Calculated properties

1. P63/mmc Cr2AlC(0001) on I4/mcm Cr5B3(112): r²SCAN+rVV10 work of separation 5.71 J/m², shortest distance across 1.99 Å, contact potential -0.277 eV
2. LiAlGe(110) covered by Nb$_{6}$C$_{5}$(11-1): r²SCAN+rVV10 (remark: this method failed a lab check: work of separation) work of separation 2.29 J/m²
3. PaAs$_{2}$(001) covered by Mg(0001): r²SCAN+rVV10 work of separation 1.40 J/m², shortest distance across 2.70 Å, contact potential -0.740 eV
4. cubic Pr$_{2}$O$_{3}$(110) covered by Mg(10-11): r²SCAN+rVV10 (remark: this method failed a lab check: work of separation) work of separation 1.13 J/m²
5. YInO$_{3}$(10-10) covered by CaTe(100): r²SCAN+rVV10 work of separation 1.48 J/m², shortest distance across 2.26 Å, interface dipole 1.34 eV
6. F-43m CdS(110) on P42/mnm MgF2(101), fit 2: r²SCAN+rVV10 work of separation 0.368 J/m², shortest distance across 2.33 Å, interface dipole 0.111 eV
7. I4/mmm WSi2(001) on I4/m Ga2Te5(101), fit 3: r²SCAN+rVV10 (remark: this method failed a lab check: work of separation) work of separation 1.09 J/m²
8. CaZn$_{2}$As$_{2}$(0001) covered by Mo$_{2}$GaC(0001): r²SCAN+rVV10 (remark: this method failed a lab check: work of separation) work of separation 2.69 J/m²
9. NaI(100) covered by ScPtSb(100): r²SCAN+rVV10 work of separation 0.789 J/m², shortest distance across 3.06 Å, interface dipole 1.47 eV
10. P-4m2 AlInAs2(001) [zincblende (100)] on I4/mmm PbF4(001): r²SCAN+rVV10 work of separation 2.36 J/m², shortest distance across 2.10 Å, interface dipole -3.49 eV
11. cubic SrZrO$_{3}$(110) covered by GeS(001): r²SCAN+rVV10 work of separation 0.560 J/m², shortest distance across 1.83 Å, interface dipole 0.874 eV
12. P-31m PbSb2O6(11-20) on I-42d CuGaS2(103): r²SCAN+rVV10 work of separation 1.32 J/m², shortest distance across 1.70 Å, interface dipole -1.14 eV
13. K(110) covered by Lu(0001): r²SCAN+rVV10 work of separation 0.805 J/m², shortest distance across 3.67 Å, contact potential 1.17 eV
14. F-43m YNiSb(110) on F-43m InSb(110): r²SCAN+rVV10 work of separation 1.71 J/m², shortest distance across 2.64 Å, interface dipole -0.455 eV
15. AlN(11-20) covered by Zn$_{2}$PN$_{3}$(100): r²SCAN+rVV10 work of separation 4.16 J/m², shortest distance across 1.94 Å, interface dipole -0.659 eV
16. I4/mmm Pt2Si(112) on P63/mmc AuSn(10-11), fit 2: r²SCAN+rVV10 work of separation 1.95 J/m², shortest distance across 2.42 Å, contact potential 0.689 eV
17. In(101) on a KCl(001) substrate: r²SCAN+rVV10 (remark: this method failed a lab check: a work of adhesion's change between two substrates) work of separation 0.250 J/m², work of adhesion (at most twice the metal's surface energy) 0.250 J/m², contact angle 121 degrees
18. BiTi$_{8}$O$_{7}$(010) covered by Pt(100): r²SCAN+rVV10 work of separation 3.99 J/m², shortest distance across 2.39 Å, contact potential 2.65 eV
19. hexagonal CdS(0001)A covered by KInTe$_{2}$(100): r²SCAN+rVV10 work of separation 0.540 J/m², shortest distance across 2.90 Å, interface dipole -0.427 eV
20. Cu(110) covered by Hf(0001), coincidence cell 4: r²SCAN+rVV10 work of separation 3.70 J/m², shortest distance across 2.47 Å, contact potential 0.0169 eV
21. P41212 Ti5Si4(100) on F-43m AlSb(110): r²SCAN+rVV10 (remark: this method failed a lab check: work of separation) work of separation 1.90 J/m²
22. SrF$_{2}$(111) covered by Cu$_{2}$HgSiTe$_{4}$(110): r²SCAN+rVV10 work of separation 0.228 J/m², shortest distance across 2.02 Å, interface dipole 0.924 eV
23. cubic BN(110) covered by Mg$_{3}$P$_{2}$O$_{8}$(011): r²SCAN+rVV10 work of separation 0.694 J/m², shortest distance across 1.51 Å, interface dipole -0.398 eV
24. Pm-3m SmRh(111) on I4/mmm WSi2(101): r²SCAN+rVV10 work of separation 3.78 J/m², shortest distance across 2.31 Å, contact potential -1.42 eV